{"compound": "Zr2Te3Se", "space_group": "Cm", "method": "vdW-DF3-opt2", "calculated energy gap [eV]": 0.00}
{"compound": "AlB2-type VB2", "space_group": "P6/mmm", "method": "DFT-r2SCAN", "DOS within ~0.4 eV of E_F [states/eV per atom]": 0.371}
{"compound": "tetragonal Sr2IrRh4Sb3", "space_group": "P-4m2", "system": "neutral Ir-on-Sb antisite (Ir_{Sb}) (4-fold site), 30-atom supercell, referenced to the pure elements", "method": "DFT-HSE06", "remark": "doubtful: it includes the strain energy of another functional's geometry", "formation enthalpy [eV]": 2.81}
{"compound": "rhombohedral PtCu6", "space_group": "R-3", "method": "EAM (force field)", "B_0 [GPa]": 145}